MgCN2 (space group R-3m, no. 166) (-3% uniaxial deformation along [0001]) was studied in GW (G0W0@PBE), where its calculated direct gap Eg,dir equals 6.381 eV.

Within PBEsol, NbNi4 (space group R-3m, no. 166) is found to have a C13 of 125.6 GPa, a C33 of 376.9 GPa, a C44 of 74.02 GPa, a maximum spin magnetic moment on a single atom of 0.606 Bohr magnetons, a Hill-averaged Poisson ratio of 0.370 and a polycrystalline longitudinal sound velocity of 5.492 km/s.

Within r2SCAN, W3CrO12 (space group Cm, no. 8) (remark: doubtful) is found to have a conduction-band effective mass of 0.93 mₑ.

Within HSE06, BaSc4O7 (space group Pmn21) (on the lattice of BaGa4O7) is found to have a calculated band gap of 5.7 eV.

CuAl2PSe2 (space group I-4m2, no. 119) was studied in PBEsol, where its B0 equals 78 GPa.

Within HSE06, Ca2Rh3P (space group R-3m, no. 166) is found to have a calculated band gap of 0.0 eV.

MnFePd2Ni4 (space group P4/mmm, no. 123) (+0.5% isotropic strain within the (001) plane) was studied in PBEsol, where its cell volume per atom equals 12 Å3/atom.

Within BLYP, CsIO3 (space group R3m, no. 160) is found to have a conduction-band effective mass of 0.63 mₑ.

Within PET-OMat-S (machine-learned potential), NbW3C4 (space group Fmm2, no. 42) is found to have a cell volume per atom of 11 Å3/atom.

Within r2SCAN, SrAg2GeS3Se (space group P2, no. 3) is found to have a hole eff. mass (directional harmonic avg.) of 0.423 mₑ and an energy relative to the ordered P1 structure of 1.277 meV atom⁻¹.

Ti2MnCoSb2 (space group R3m) was studied in SevenNet-0 (machine-learned potential), where its modulus of rigidity (Hill average) equals 37.42 GPa, its VRH Young's modulus equals 101.5 GPa, its C11 equals 174.4 GPa, its C12 equals 93.56 GPa, its C13 equals 93.10 GPa and its C33 equals 154.7 GPa.

Lu2SbO2 (space group I4/mmm) was studied in PBEsol, where its cell volume per atom equals 18 Å3/atom.